{"formula": "SnRaNa2", "sg": "Pmmn, #59", "xc": "r2SCAN", "formation energy from the elements [eV/atom]": -0.38}